NaCl-type NdN(100)/cubic GeTe(100) stack | r2SCAN+rVV10 | interface separation energy 0.927 J m⁻² | shortest nearest-neighbour distance across the interface 1.86 Å | potential step due to the interface dipole -1.40 eV
trigonal Te(10-10)/tetragonal CsN3(112) heterointerface | r2SCAN+rVV10 with HSE06 band edges | VBO (film relative to the substrate) 1.34 eV | CBO (film relative to the substrate) -3.65 eV
P4/mmm TaRu(101) on P-4m2 CdZnTe2(112) [zincblende (110)] | r2SCAN+rVV10 (remark: this method failed a lab check: work of separation) | interface separation energy 1.70 J m⁻²
cubic SrS(100)/tetragonal Ba3In2O6(001) heterointerface | r2SCAN+rVV10 with HSE06 band edges | VBO (film relative to the substrate) 1.08 eV | CBO (film relative to the substrate) 2.38 eV
cubic Ca(110)/cubic OsSi(110) stack | r2SCAN+rVV10 with HSE06 band edges (remark: this method failed a lab check: a barrier's change between two metals on one substrate) | electron barrier height 0.746 eV | hole barrier height 0.0482 eV
tetragonal Sn(101)/rhombohedral RbLuO2(10-14) stack, lattice match 3 | r2SCAN+rVV10 (remark: this method failed a lab check: work of separation) | interface separation energy 0.617 J m⁻²
Fe5Ni4 in I4/mmm | r2SCAN | mass per unit volume 8.43 g/cm^3 | decomposition energy ΔEd (compound minus competing phases) 9 meV per atom | cohesive energy of the solid 4.75 eV atom⁻¹ | DOS at EF 0.64 per eV per atom
MAX-phase V2GaC(0001)/orthorhombic BaAg2(011) stack | r2SCAN+rVV10 | interface separation energy 2.13 J m⁻² | shortest nearest-neighbour distance across the interface 2.68 Å | work function of the film minus that of the substrate 2.61 eV
R-3m Bi2Te2S(0001) on C2/c GdNbO4(010) | r2SCAN+rVV10 with HSE06 band edges (remark: 4f levels left out) | VBO (film relative to the substrate) 2.77 eV | CBO (film relative to the substrate) -2.18 eV
HfO2(−111) (baddeleyite structure) with a Cr(110) overlayer | r2SCAN+rVV10 (remark: this method failed a lab check: a work of adhesion's change between two substrates) | work of interfacial separation per unit area 2.07 J m⁻² | work of adhesion (limited to the metal's work of cohesion) 2.07 J m⁻² | θc 110 degrees
tetragonal MnAl(001)/GaSe(0001) (P63/mmc) stack | r2SCAN+rVV10 | shortest nearest-neighbour distance across the interface 2.42 Å
junction between Cd0.4375Zn0.5625Se and Zn0.4375Cd0.4375Mg0.125Se, (001) orientation, at the in-plane lattice constant of Zn0.625Cd0.375Se | HSE06 with spin–orbit coupling | CBO (second layer relative to the first layer) 0.0391 eV | VBO (first layer relative to the second layer) 0.0879 eV | calculated band gap of the first layer 1.80 eV | calculated band gap of the second layer 1.93 eV
hcp Er(10-11)/tetragonal CdZnTe2(112) [zincblende (110)] stack | r2SCAN+rVV10 | shortest nearest-neighbour distance across the interface 2.96 Å | potential step due to the interface dipole -0.937 eV
P-3m1 PtSe2(0001) on Pnma Ca3AsN(110) | r2SCAN+rVV10 | shortest nearest-neighbour distance across the interface 2.46 Å | potential step due to the interface dipole 2.52 eV
cubic PbS(111)/trigonal SrZn2P2(0001) heterointerface | r2SCAN+rVV10 with HSE06 band edges | VBO (film relative to the substrate) 0.223 eV | CBO (film relative to the substrate) -0.779 eV
B2 LiTl(110)/cubic BeS(110) stack | r2SCAN+rVV10 (remark: this method failed a lab check: work of separation) | interface separation energy 0.718 J m⁻²
junction between β-Ga1.5In0.5O3 and β-In0.5Al0.5GaO3, (−201) orientation, at the in-plane lattice constant of β-In0.25Ga1.75O3 | a dielectric-dependent hybrid with spin–orbit coupling (remark: this method failed a lab check: barrier for holes) | VBO (first layer relative to the second layer) -0.0756 eV
tetragonal AgLaOS(001)/cubic ZnGa2O4(100) heterointerface | r2SCAN+rVV10 with HSE06 band edges | VBO (film relative to the substrate) 2.43 eV | CBO (film relative to the substrate) 0.409 eV
cubic Fe(110)/cubic K2SiF6(110) stack | r2SCAN+rVV10 (remark: this method failed a lab check: work of separation) | interface separation energy 0.452 J m⁻²
a-Hf0.5Si0.5O1.22N0.52 deposited on GaN | r2SCAN (remark: a learned potential made the glass) | insulator density 6.02 g/cm^3 | insulator ε∞ 3.73
MoSeS/MoTeS heterobilayer | r2SCAN+rVV10 | E_bind 17.6 meV/Å^2 | vdW gap width 3.35 Å | interface dipole barrier -0.0251 eV
Yb/BeTe(110) contact | r2SCAN with HSE06 band edges (remark: this method failed a lab check: a barrier's change between two contacts on one III–V crystal; this method failed a lab check: a barrier's change between two nitrides or other such compounds on Si or Ge) | electron barrier height 0.917 eV | hole barrier height 1.49 eV
sulvanite-type Cu3VSe4(100)/cubic Si(110) heterointerface, lattice match 4 | r2SCAN+rVV10 with HSE06 band edges | VBO (film relative to the substrate) -0.450 eV | CBO (film relative to the substrate) 0.130 eV
P63/mmc Al5C3N(0001) on P-3m1 SrZn2As2(0001) | r2SCAN+rVV10 with HSE06 band edges | VBO (film relative to the substrate) -0.562 eV | CBO (film relative to the substrate) 0.651 eV